{"compound": "Co2FeSi", "space_group": "Fm-3m, No. 225", "method": "revTPSS", "V/N [Å³/atom]": 10.7}